ωB97M-V//r²SCAN+rVV10 run on bare GaSb(110) surface, etch step (*Cl)(*SbH)GaCl2 → the surface without it + GaCl3(g) (GaCl3 leaving; once the site has reacted with 3 HCl), lateral cell area of 1.58 nm² (remark: not checked against measurements) finished: reaction energy including product desorption = 1.45 eV
r²SCAN with semicore states run on amorphous phase of In-Ga-Zn-O with 10:1:1 cation stoichiometry, O atom (bonded to 4 In at 2.06 to 2.38 Å), defect-free quenched configuration #6 (remark: such values missed their lab check; a learned potential made the glass) finished: ¹⁷O C_Q = 3.19 MHz